First-principles data

* HfTaN₂ (P3̄m1): GGA-PBEsol density of states within about 0.4 eV of the Fermi level 0.411 states/eV per atom
* Sc₇TaAg₄Zn₄ (I4/mmm), middle pair: HSE density of states within about 0.4 eV of the Fermi level 0.535 states/eV per atom
* Ti4C2PSe (P-6m2), Ge substituting for C, 1 in 8: r2SCAN+D3(BJ)-ATM density of states within about 0.4 eV of the Fermi level 0.414 states/eV per atom
* AuCu₃Sn₂Bi₂ (P3m1), Biᵢ[0] center, 32-atom cell: r2SCAN+rVV10 density of states within about 0.4 eV of the Fermi level 0.332 states/eV per atom
* PtAlO4 (I41md), S substituting for O (next to 2 Al and 1 Pt), 1 in 16: GGA-PBEsol density of states within about 0.4 eV of the Fermi level 0.425 states/eV per atom
* TiNbSi (P31m), Mo(Ti) center, 1 in 9: vdW-DF3-opt1 density of states within about 0.4 eV of the Fermi level 0.787 states/eV per atom
* NpSbSe (P4/nmm), As(Se) center, 1 in 8: DFT-LDA density of states within about 0.4 eV of the Fermi level 2.138 states/eV per atom, spin polarisation near the Fermi level 89.01 %, net spin moment of the cell 29.59 μB, largest spin moment on one atom 3.481 μB
* ScZrTi₂P₂ (I4mm): HSE density of states within about 0.4 eV of the Fermi level 0.526 states/eV per atom
* CoMg8 (P-62m): r2SCAN-L density of states within about 0.4 eV of the Fermi level 0.568 states/eV per atom
* Ni₂ZnSn₄ (C2/m): MGGAC density of states within about 0.4 eV of the Fermi level 0.342 states/eV per atom
* AlB₂ (P6/mmm), Li(Al) center, 1 in 24: r²SCAN density of states within about 0.4 eV of the Fermi level 0.106 states/eV per atom
* RaIrPtSe4O2 (C2): GGA-PBEsol density of states within about 0.4 eV of the Fermi level 0.682 states/eV per atom
* Ca₂Ir₃O₈ (R3̄m): r²SCAN density of states within about 0.4 eV of the Fermi level 0.543 states/eV per atom
* InBP₂ (R3m): GGA-PBEsol density of states within about 0.4 eV of the Fermi level 0.146 states/eV per atom
* AlB2-type NbB2 (P6/mmm): HSE density of states within about 0.4 eV of the Fermi level 0.298 states/eV per atom
* Co₇Ge₂Si₂ (P6̄m2), Geᵢ[0] center, 33-atom cell: OFR2 density of states within about 0.4 eV of the Fermi level 0.814 states/eV per atom, spin polarisation near the Fermi level -24.95 %, largest spin moment on one atom 1.018 μB
* LaRh2CoB (P4/mmm), neutral Co-on-La antisite, 30-atom cell: GGA-PBEsol density of states within about 0.4 eV of the Fermi level 0.707 states/eV per atom, spin polarisation near the Fermi level -57.59 %, net spin moment of the cell 8.802 μB, largest spin moment on one atom 2.312 μB
* V₄Cr₂Mn₃ (P3̄m1): HSEsol density of states within about 0.4 eV of the Fermi level 0.419 states/eV per atom
* WMo₂C₃ (P6̄2m), Bᵢ[0] center, 36-atom cell: r²SCAN density of states within about 0.4 eV of the Fermi level 0.150 states/eV per atom
* SrPdP (P6₃/mmc): HSE (remark: doubtful) density of states within about 0.4 eV of the Fermi level 0.267 states/eV per atom
* Ca2Rh3Ni (R-3m), Pt substituting for Ni, 1 in 4: r²SCAN density of states within about 0.4 eV of the Fermi level 0.829 states/eV per atom
* CaZrCu2 (P4/mmm), neutral Ca-on-Zr antisite, 32-atom cell: GGA-PBEsol density of states within about 0.4 eV of the Fermi level 0.738 states/eV per atom
* La₈As₄PSe₃ (R3̄m): GGA-PBEsol density of states within about 0.4 eV of the Fermi level 0.352 states/eV per atom
* Mg₄NiCu₂ (R3̄m), Mg(Ni)[0] center, 28-atom cell: DFT-LDA density of states within about 0.4 eV of the Fermi level 0.342 states/eV per atom
* Sc6PTe3Se2 (C2/m), neutral Te-on-Se antisite, 36-atom cell: r2SCAN+SOC density of states within about 0.4 eV of the Fermi level 0.449 states/eV per atom
* MgCd2Ga (Cmcm): DFT-LDA density of states within about 0.4 eV of the Fermi level 0.319 states/eV per atom
* Al (I4/mmm), Ru(Al) center, 3.12% Ru: r2SCAN+SOC density of states within about 0.4 eV of the Fermi level 0.354 states/eV per atom
* HgGeTe (P3m1), V(Ge)[0] center, 27-atom cell: GGA-PBEsol density of states within about 0.4 eV of the Fermi level 0.310 states/eV per atom
* TiCoAl (Cmcm), neutral Al vacancy, 36-atom cell: r2SCAN+rVV10 density of states within about 0.4 eV of the Fermi level 0.764 states/eV per atom
* HfCuAl₅ (P4/mmm), Mn(Cu) center, 1 in 4: GGA-PBEsol density of states within about 0.4 eV of the Fermi level 0.367 states/eV per atom
* TaPt (P4/nmm), Ta(Pt)[0] center, 32-atom cell: HSE12 density of states within about 0.4 eV of the Fermi level 0.401 states/eV per atom
* Sr2CaRuO6 (P21/c): r²SCAN density of states within about 0.4 eV of the Fermi level 0.329 states/eV per atom, spin polarisation near the Fermi level 98.59 %, largest spin moment on one atom 1.229 μB